DFT results

| Crystal | System | Method | Remark | Overall permeation barrier along the optimal minimum-energy path (MEP) through the glass, referenced to the isolated gas species [eV] | Diffusion activation energy E$_D$ (maximum along the most favourable pathway through the glass, measured from the most stable site) [eV] | Permeation-barrier zero-point correction ΔE$_{ZPE}$ [eV] |
|---|---|---|---|---|---|---|
| amorphous SiO2 of low density | one H2O molecule, at one cell's bottleneck, in a ring of 7 Si and 7 O atoms, centred 2.38 Å from the nearest atom of the undisturbed glass, closest contact H to O 1.89 Å | r2SCAN+rVV10 | not checked against measurements; the glass is a bond-switching model; one of the path's saddles is unconfirmed, so the barrier may be too low; a lower path may be missing | -0.10 | 0.45 | 0.09 |